formula & case & method & remark & I_IR per cell (E ⊥ surface) [km/mol] \\
\hline
α-cristobalite SiO2(101) slab bearing 4.9 single silanols (≡Si-OH) per square nanometer of surface & band of the bend of OH bonded to Si (mixed with the Si-O stretch of OH bonded to Si; motion of the slab's own bonds; the lower in wavenumber of 2 such; 4 modes per cell) at the reacting site after the step O-H* + MoOCl4 → O-MoOCl3* + HCl, 1.6 nm² surface cell & r2SCAN+rVV10 & not checked against measurements; the product may have lower forms & 200 \\